{"compound": "SiBrI2(ads) on Si-terminated TiSi2(111), C54 phase", "method": "rev-vdW-DF2", "adsorbate net charge from Bader charge analysis [e]": -0.49, "work-function difference between the surface with and without the adsorbate, one adsorbate per 1.36 nm² [eV]": 0.47, "highest harmonic vibrational frequency of the adsorbate [cm-1]": 346}
{"compound": "the gas-phase dissociative ionization e⁻ + MoCpCl2 → MoCl2 + Cp⁺ + 2 e⁻", "method": "B2GP-PLYP-D3(BJ)//ωB97X-D3(BJ)", "remark": "not checked against measurements", "thermochemical threshold Eth(0 K) [eV]": 12.15}
{"compound": "Ir", "space_group": "Fm-3m, no. 225", "system": "freestanding NW (wire axis ∥ [111], D = 0.57 nm), periodic cell containing 12 atoms", "method": "RPBE on rescaled r²SCAN geometries", "remark": "functionals differ widely on its moments", "DOS at EF [states/(eV atom)]": 1.28}
{"compound": "a-GaZnO (Ga:Zn = 2:1)", "system": "Ga atom (bonded to 5 O; 3.85 Å from the defect) at an O vacancy holding one H (charge -1; as H on metal; the missing O was bonded to 2 Ga and 2 Zn; nearest metals Ga at 1.1 Å, Ga at 1.7 Å, Zn at 2.5 Å, Ga at 3.2 Å and Zn at 3.4 Å)", "method": "HSE06 on r²SCAN geometries", "remark": "such values missed their lab check; a learned potential made the glass; metals trap two of the electrons, and in HSE06 such forms are almost never as stable as charge +1; includes a lasting rearrangement of the glass; the sign means little, as η is near 1", "C_Q (e²qQ/h) of ⁷¹Ga [MHz]": 6.4}
{"compound": "graphene-supported Mg_4 cluster", "system": "lowest-energy structure found, unreacted with the surface", "method": "GGA-PBEsol", "remark": "the same calculation in r2SCAN+rVV10 missed its lab check; a larger cell may hold a lower, longer shape", "binding energy per atom relative to isolated adatoms (positive = bound) [eV]": 0.43, "dissociation energy for loss of one atom as an isolated adatom [eV]": 1.07, "energy per atom above the bulk-metal reference [eV]": 1.22, "mean adsorption energy per atom relative to free atoms (positive = exothermic) [eV]": 0.49, "E_frag (2 + 2 atoms, fragments adsorbed) [eV]": 1.39}
{"compound": "isolated neutral F–Ir diatomic system", "system": "spin treatment: unrestricted, state: lowest found", "method": "scalar-relativistic r²SCAN", "Nα − Nβ at R = 0.2 Å": 0.00, "Nα − Nβ at R = 0.25 Å": 0.00, "Nα − Nβ at R = 0.3 Å": 2, "Nα − Nβ at R = 0.35 Å": 2, "Nα − Nβ at R = 0.4 Å": 2, "Nα − Nβ at R = 0.45 Å": 2}
{"compound": "anatase TiO2 supercell of 8 formula units with 1 Ti replaced by Ga and 1 H added interstitially", "system": "lowest-energy configuration found, relaxed to zero stress, space group P1, parent anatase axes with a ≤ b, single domain at 0 K and constant strain", "method": "GGA-PBEsol", "remark": "the same calculation in r2SCAN+rVV10 missed its lab check", "orientationally averaged static dielectric constant": 45.0, "a-axis static dielectric constant": 52.7, "b-axis static dielectric constant": 57.4, "c-axis static dielectric constant": 24.9}
{"compound": "isolated neutral Be–Xe diatomic system", "system": "lowest state found, referenced to the free atoms", "method": "scalar-relativistic Hartree-Fock", "remark": "not checked against measurements", "pair potential V(r) at r = 1.5 Å [eV]": 11.75, "pair potential V(r) at r = 1.6 Å [eV]": 8.573, "pair potential V(r) at r = 1.8 Å [eV]": 4.873, "pair potential V(r) at r = 2 Å [eV]": 3.163, "pair potential V(r) at r = 2.2 Å [eV]": 2.155, "pair potential V(r) at r = 2.4 Å [eV]": 1.496}
{"compound": "acid hydrolysis of the Si–Si bond in the silicon cluster model Si(SiH3)(OH)2-SiH3 by H3O⁺ in aqueous solution", "system": "3 additional explicit water molecules, 1 M etchant, direct pathway without adduct formation", "method": "ωB97M-V/SMD//B3LYP-D4", "remark": "this method missed its lab check; probably too high, as the hydronium must stay beside the bond", "Gibbs free energy barrier at 25 °C (largest rise from the reactants or any preceding minimum) [kJ/mol]": 136.0, "log10 k (Eyring, per bond, k in s⁻¹, 25 °C, 1 M etchant)": -11.0, "log k2 (Eyring, per bond, k2 in M⁻¹ s⁻¹, 25 °C, infinite dilution)": -11.0}
{"compound": "O absorbed interstitially just under the (111) surface of Rh", "system": "weakest-bound of 3 O_ads per cell (5.3 nm⁻²) taken to its lowest-energy O_sub site ≤ 2.15 Å deep, the rest remaining O_ads", "method": "r²SCAN+rVV10 on rescaled rev-vdW-DF2 geometries", "remark": "the same calculation in rev-vdW-DF2 missed its lab check on pure metals; the slab may have a lower magnetic state", "relative energy vs. surface O [eV]": 2.16}
{"compound": "alpha-quartz SiO2", "space_group": "P3221", "system": "B on Si's site next to N on O's site, charge -1, spin 1/2, about C1 symmetry, nucleus: O with 2 Si at 1.60 to 1.63 Å, 2.73 Å from the atom with the most spin, the higher in isotropic coupling's size of 2 such", "method": "r²SCAN on HSE06 geometries", "¹⁷O NQCC [MHz]": -5.05, "N↑ − N↓ in the atom's Voronoi cell [electrons]": 0.031}
{"compound": "Al(N(CH3)2)2(MeCp) adsorbed on Al/Sc-terminated Al3Sc(111)", "method": "optB88-vdW//rev-vdW-DF2", "remark": "the same calculation in rev-vdW-DF2 missed its lab check", "adsorption energy, with more negative values meaning stronger binding [eV]": -2.30, "formation energy relative to Al(s), CH4(g), NH3(g) and H2(g) [eV]": 7.10}
{"compound": "amorphous 10:1:1 indium-gallium-zinc oxide", "system": "In atom (neighbours O at 2.07, 2.22, 2.26, 2.29 and 2.30 Å; H at 1.81 Å; nearest metal In at 3.14 Å; 1.81 Å from the defect) at an O vacancy holding two H (charge 0; as two H on metals; the missing O was bonded to 4 In; nearest metals In at 2.1 Å, In at 2.2 Å, In at 2.3 Å, In at 2.3 Å and In at 3.4 Å)", "method": "r²SCAN ΔSCF", "remark": "not checked against measurements; a learned potential made the glass", "In 3d chemical shift in binding energy, referenced to the average of all In sites in the defect-free film [eV]": 0.15}
{"compound": "amorphous In-Ga-Zn oxide (In:Ga:Zn = 4:2:3)", "system": "O atom (bonded to 2 In, 1 Ga and 1 Zn; 3.77 Å from the defect) at interstitial H (charge +1; as a hydroxyl; nearest metals Zn at 2.4 Å, Zn at 2.5 Å, Ga at 2.6 Å, In at 2.7 Å and In at 2.8 Å)", "method": "r²SCAN", "remark": "such values missed their lab check; a learned potential made the glass", "oxygen-17 quadrupolar coupling C_Q [MHz]": -3.16, "EFG asymmetry parameter η": 0.36}
{"compound": "α-GaN", "system": "Tc on Ga's site, net spin 1 μB at charge +1 and 0 μB at charge 0", "method": "HSE", "remark": "such energies were too low in their lab check", "vertical emission energy for radiative electron capture at charge state +1 [eV]": 0.36, "Franck-Condon photoionization energy for electron release from charge 0 [eV]": 1.35, "vertical optical emission energy, defect to valence band, charge 0 before capture [eV]": 1.87, "vertical optical ionization energy, hole to the valence band, initial charge state +1 [eV]": 2.86}
{"compound": "5-layer stack of MoS2 in AbA BcB CbC BcB CaC stacking", "system": "atomic planes listed from the bottom, A/B/C for anions and a/b/c for cations", "method": "rev-vdW-DF2", "remark": "not checked against measurements", "vacuum-aligned VBM (upper-side vacuum) [eV]": -5.605, "conduction band edge Ec relative to the vacuum level on the upper side [eV]": -4.664}
{"compound": "Co1 Si1", "space_group": "P2_13, no. 198", "system": "Co-rich by 0.2 at.%", "method": "PBEsol + dilute-defect thermodynamics", "remark": "the same calculation in r2SCAN missed its lab check on diffusion in compounds", "effective diffusion activation energy at 300 °C, Co-site vacancy mechanism, E_f + Em [eV]": 5.38, "effective diffusion activation energy at 300 °C, Si-site vacancy mechanism, E_f + Em [eV]": 2.26, "effective activation energy for diffusion via the Co antisite-vacancy pair at 300 °C (formation + migration) [eV]": 2.24, "effective activation energy for diffusion via the Si antisite-vacancy pair at 300 °C (formation + migration) [eV]": 10.62, "total effective activation energy Q for diffusion by Co_i at 300 °C, sum of interstitial formation and migration terms [eV]": 5.14, "total effective activation energy Q for diffusion by Si_i at 300 °C, sum of interstitial formation and migration terms [eV]": 7.86}
{"compound": "gaseous Sr(OH)2", "system": "name: dihydroxostrontium", "method": "ωB97M-V//ωB97X-D3(BJ)", "O 2p component of the MO emptied upon vertical ionization [%]": 98, "√⟨r²⟩ of the orbital emptied upon vertical ionization [Å]": 2.3}
{"compound": "amorphous Si3N4 with 4.3 F and 4.3 NH per nm²", "system": "band of the N-H stretch of NH bonded to two Si (3 modes per cell), lateral cell size 1.2 nm²", "method": "GGA-PBEsol", "remark": "such values missed their lab check in r2SCAN+rVV10; one small patch, and a learned potential made the glass", "intensity-weighted mean harmonic frequency [cm-1]": 3469}
{"compound": "gas-phase ion-pair formation e⁻ + PH2(vinyl) → PH2⁻ + C2H3⁺ + e⁻", "method": "B2GP-PLYP-D3(BJ)//ωB97X-D3(BJ)", "remark": "not checked against measurements", "thermochemical threshold Eth(0 K) [eV]": 10.86}
{"compound": "MoOCl4 on the Si-terminated tetragonal MoSi2(112) surface at an initial H coverage of 7.3 atoms/nm²", "system": "simulation cell of 1.24 nm² in the surface plane", "method": "optB88-vdW//rev-vdW-DF2", "remark": "the same calculation in rev-vdW-DF2 missed its lab check on clean surfaces; the layer rearranges into a higher form than its reference, and a lower one may exist", "adsorption energy, with more negative values meaning stronger binding [eV]": -2.34}
{"compound": "Cu3Al", "space_group": "Pmmn", "system": "interstitial Cu, with the a axis shorter than b", "method": "RPBE", "remark": "not checked against measurements", "E_f,eff (300 °C, stoichiometric composition) [eV]": 2.84}
{"compound": "CHCCHC/IrAl(110) with mixed Al/Ir termination", "method": "rev-vdW-DF2", "remark": "this method missed its lab check", "E_f (vs. CH4(g), H2(g)) [eV]": 5.51}
{"compound": "diamond cubic Si", "space_group": "Fd-3m, no. 227", "system": "defect pair of a substitutional Ge impurity and a substitutional N impurity (Ge_Si–N_Si), charge 0, spin 1/2, about C3v symmetry, nucleus: Ge with 3 Si at 2.37 Å, part of the defect and with the most spin", "method": "r²SCAN on HSE06 geometries", "remark": "sensitive to the k-mesh; the isotropic part lacks core polarization", "⁷³Ge Fermi contact hyperfine interaction [MHz]": -93.8, "⁷³Ge axial hyperfine parameter b (defined by A∥ = a + 2b) [MHz]": -24.6}
{"compound": "polar orthorhombic (Pca21) HfO2 with Al on 6.25% of the cation sites and compensating vacancies on 1.56% of the O sites", "system": "(111) film at 0% biaxial strain, one quasi-random Hf30Al2O63 cell, uniform polarization reversal through the tetragonal structure", "method": "HSE06 on r²SCAN+rVV10 geometries", "remark": "not checked against measurements; the tetragonal structure is distorted", "barrier height for polarization switching [meV per formula unit]": 45.9}
{"compound": "bare (-111) surface of monoclinic HfO2", "system": "O atom (bonded to 2 H, and to Hf of the surface; donating an H bond to O) of intact adsorbed H2O, adsorbate coverage of 0.76 per nm²", "method": "r²SCAN ΔSCF on r²SCAN+rVV10 geometries", "remark": "its lab check passed, but had no case like this; at best metastable, as a reacted form is lower", "O 1s XPS peak position on a binding-energy scale zeroed at the adsorbate-free surface's vacuum level and calibrated with one measured line [eV]": 538.21, "ΔEB(O 1s) relative to the substrate line [eV]": 2.73, "O 1s core-level shift excluding final-state screening, relative to the same line of the substrate [eV]": 1.07, "final-state contribution to the O 1s core-level shift relative to the substrate peak [eV]": 1.66}
{"compound": "SiH4 on 2×1-reconstructed Si0.5Ge0.5(100) with both atoms of each dimer capped by one H", "system": "molecular adsorption, coverage 0.82 nm⁻²", "method": "RPBE-D3//r²SCAN+rVV10", "remark": "not checked against measurements; one random arrangement of the alloy", "Ead (negative values indicate attraction to the surface) [eV]": -0.20}
{"compound": "amorphous In-Ga oxide (In:Ga = 1:1)", "system": "O atom (bonded to 1 In and 2 Ga; 2.75 Å from the defect) at an O vacancy (charge 0; the missing O was bonded to 3 In; nearest metals In at 1.8 Å, In at 2.0 Å, In at 2.0 Å, Ga at 3.2 Å and In at 3.6 Å)", "method": "LAK on r²SCAN geometries", "remark": "such values missed their lab check; a learned potential made the glass", "oxygen-17 quadrupolar coupling C_Q [MHz]": 5.96}
{"compound": "gaseous ZrS⁻", "system": "doublet, anion of: zirconium monosulfide", "method": "ωB97X-D3(BJ)", "zero-point energy [eV]": 0.032, "ωe [cm-1]": 511}
{"compound": "a shorted capacitor of tetragonal (P4mm) BaTiO3 (001) between Pd(001) electrodes", "system": "16 cation planes thick, ending in TiO2 below and BaO above, fcc Pd strained to fit the film, abrupt single-domain model, polarized toward the top interface, planes counted from the interface that the polarization points away from", "method": "r²SCAN+rVV10", "remark": "not checked against measurements", "out-of-plane polar cation–anion displacement in cation layer 7 [Å]": 0.15, "out-of-plane polar cation–anion displacement in cation layer 8 [Å]": 0.13, "out-of-plane polar cation–anion displacement in cation layer 9 [Å]": 0.15, "out-of-plane polar cation–anion displacement in cation layer 10 [Å]": 0.13, "out-of-plane polar cation–anion displacement in cation layer 11 [Å]": 0.15, "out-of-plane polar cation–anion displacement in cation layer 12 [Å]": 0.13}
{"compound": "Co1 Si2", "space_group": "Fm-3m, no. 225", "system": "antisite Si on the Co sublattice (Si_Co)", "method": "r²SCAN", "Ω_rel (supercell size: 192 sites) [Å³]": 7.4, "d_min(defect–Si) [Å]": 2.45, "net atomic charge of the Si defect atom from Bader analysis [e]": -0.79}
{"compound": "single Al atom on freestanding 1T-SnS2 monolayer with two S vacancies at nearest sites on opposite faces", "system": "transition state for permeation through the layer", "method": "r²SCAN+rVV10", "distance from the sheet's mid-plane [Å]": 0.22, "Bader effective charge of Al, positive for electron loss [e]": 1.88, "d_min(Al–S) [Å]": 2.40, "d_min(Al–Sn) [Å]": 2.58, "distortion energy of the sheet [eV]": 3.07}